Calculated properties

Calculations on a neutral Hf antisite on the Nb site (site 2 of 5) in HfNb11 (C2/m, #12) (36-atom host supercell, Nb-rich regime) with DFT-PBEsol yield a ΔE_f of 0.0 eV.
With DFT-HSE06, we obtain for the (0 1 0) facet of ordered PbS0.6Te0.4 (R-3m, #166) (slab thickness = 6.5 Å) a calculated E_g (direct) of 0.244 eV.
With DFT-r2SCAN, we obtain for a neutral Cd-site vacancy (site 2 of 7) in Cd7HgS4Se4 (P1, #1) (32-site supercell) an average nearest-neighbor outward relaxation at the defect site of -0.103 angstrom and a largest displacement magnitude among host-lattice atoms of 0.184 angstrom.
With N12, we obtain for Sb substituting for Fe in rhombohedral BFO (R3c, #161) (substituted fraction x = 1/8) (remark: doubtful: it includes the strain energy of another functional's geometry) a substitutional energy of -0.3 eV.
With PET-OMat-S (machine-learned potential), we obtain for Y2Ge3 (Immm, #71) a K_0 of 72 GPa.
With DFT-PBEsol, we obtain for the (0 1 0) facet of NbW2Mo3 (Cmmm, #65) (slab thickness = 14.2 Å) a density of electronic states g(E) within roughly 0.2 eV on either side of the Fermi level of 0.978 states/eV per atom.
With optB88-vdW, we obtain for the (0 1 0) facet of Ba2CaF6 (Immm, #71) (slab thickness = 5.9 Å) a calculated E_g (direct) of 5.489 eV.
With DFT-r2SCAN, we obtain for the (1 1 0) facet of W5Ag2 (C2/m, #12) (slab thickness = 8.7 Å) a surface energy per unit area of 2.8 J/m².
With DFT-r2SCAN, we obtain for S substituting for Se in Ba2Ag2NiO2Se2 (I4/mmm, #139) (substituted fraction x = 1/8) a density of electronic states g(E) within roughly 0.4 eV on either side of the Fermi level of 0.160 states/eV per atom, a spin polarization near E_F of -48.75 % and a maximum site-projected spin moment of 1.619 Bohr magnetons.
With PET-OMAD-S (machine-learned potential), we obtain for Sn2GeSe4 (C2/m, #12) a Hill shear modulus of 19.88 GPa, an E_VRH of 51.91 GPa, a highest Γ-point phonon frequency of the simulation cell of 201.4 cm^-1, a Poisson's ratio ν_H in the Hill approximation of 0.305, a longitudinal acoustic velocity (polycrystalline average) of 3.470 km s⁻¹ and a speed of sound (shear waves, polycrystal) of 1.837 km s⁻¹.
Calculations on Au substituting for Pd (next to 3 Pb and 6 Yb) in YbPdPb (P-62m) (16.7% Au) with DFT-HSE06 (remark: doubtful) yield a density of electronic states g(E) within roughly 0.4 eV on either side of the Fermi level of 0.416 states/eV per atom.
With SevenNet-l3i5 (machine-learned potential), we obtain for BaLa3TeS3 (Imma) a K_0 of 65 GPa.
Calculations on Ca substituting for Mg in BaMgPdZn (R3m, #160) (substituted fraction x = 1/8) with DFT-PBEsol yield a density of electronic states g(E) within roughly 0.4 eV on either side of the Fermi level of 0.558 states/eV per atom.
With rev-vdW-DF2, we obtain for the (0 0 1) facet of LaPtGe2 (Cmcm, #63) (slab thickness = 8.8 Å) (remark: doubtful: it includes the strain energy of another functional's geometry) a surface energy per unit area of 1.1 J/m².
With DFT-r2SCAN, we obtain for the (11-20) facet of Ca4In3 (R-3, #148) (slab thickness = 14.5 Å) a density of electronic states g(E) within roughly 0.2 eV on either side of the Fermi level of 0.735 states/eV per atom.
With DFT-PBEsol, we obtain for In substituting for Mn (12-fold site) in antiperovskite tetramanganese nitride (substituted fraction x = 1/32) (remark: doubtful) a density of electronic states g(E) within roughly 0.4 eV on either side of the Fermi level of 0.918 states/eV per atom, a spin polarization near E_F of 31.10 %, a net spin magnetization integrated over the cell of 6.508 Bohr magnetons and a maximum site-projected spin moment of 3.377 Bohr magnetons.
With DFT-HSE06, we obtain for FrK2Au3Bi2 (R-3m, #166) a K_0 of 17 GPa.
With DFT-PBEsol, we obtain for Co2AgCu2 (R3m) a density of electronic states g(E) within roughly 0.4 eV on either side of the Fermi level of 0.918 states/eV per atom, a spin polarization near E_F of -65.54 % and a maximum site-projected spin moment of 1.678 Bohr magnetons.
Calculations on Ti5Ga2N3 (R-3m, #166) with DFT-PBEsol yield an enthalpy of formation of -1.5 eV/atom.
Calculations on S substituting for F in SrMnF6 (R-3m, #166) (substituted fraction x = 1/24) with SOGGA (remark: doubtful: the moment doesn't fit the electron count, so bands are partly filled on this k-mesh) yield a calculated largest spacing between adjacent energy levels near the Fermi level of 0.973 eV and a calculated HOMO-LUMO energy gap ΔE_HL of 0.000 eV.
With DFT-HSE06, we obtain for neutral H in an interstitial position in Ni6InSb (P-6m2, #187) (24-atom host supercell, chemical potentials taken from the elemental phases) (remark: doubtful: it includes the strain energy of another functional's geometry) a ΔE_f of -0.5 eV.
Calculations on the (1 1 1) facet of Rh3Ni (Pm-3m, #221) (slab thickness = 4.3 Å) with DFT (LDA) (remark: doubtful) yield an E_vac − E_F of 5.4 eV.
Calculations on CaScAuTe3 (P21/m) with DFT-HSE06 yield a calculated largest spacing between adjacent energy levels near the Fermi level of 0.668 eV and a calculated HOMO-LUMO energy gap ΔE_HL of 0.668 eV.
Calculations on the (1 1 0) facet of Sc2RuBi (P4/mmm, #123) (slab thickness = 9.2 Å) with DFT-PBEsol yield a surface energy per unit area of 1.3 J/m².
With TM, we obtain for Ba substituting for Rb in RbKCd2As2 (P4mm, #99) (substituted fraction x = 1/4) a calculated largest spacing between adjacent energy levels near the Fermi level of 0.333 eV and a calculated HOMO-LUMO energy gap ΔE_HL of 0.000 eV.
Calculations on Co5RuNi6Cu3 (P31m, #157) with DFT-r2SCAN yield a magnetic moment of 0.9 μB per atom.
With DFT-r2SCAN, we obtain for the (1 0 0) facet of Fe5Co4Ge (C2/m, #12) (slab thickness = 23.0 Å) a nearest-neighbor distance averaged over all atoms of 2.423 angstrom, a film thickness measured between the outermost atomic centers of 21.93 angstrom and a separation of the closest pair of atoms of 2.370 angstrom.
Calculations on Sr2Ag (Pnma, #62) with PET-OMAD-S (machine-learned potential) yield a volume of 36 Å³/atom.
With r²SCAN+SOC, we obtain for LaYRh4Si4 (Cmmm, #65) a density of electronic states g(E) within roughly 0.4 eV on either side of the Fermi level of 0.447 states/eV per atom.
Calculations on Ru substituting for Ag in Ti2Ag (I4/mmm, #139) (substituted fraction x = 1/9) with DFT-r2SCAN yield a substitutional energy of -0.7 eV.
With HISS, we obtain for the (11-20) surface of SrAuAs (P63/mmc) (11.1 Å film) a calculated E_g (direct) of 0.313 eV.
Calculations on the (110) surface of CaYPt2 (P4/mmm) (9.8 Å film) with DFT-PBEsol yield an E_vac − E_F of 3.2 eV.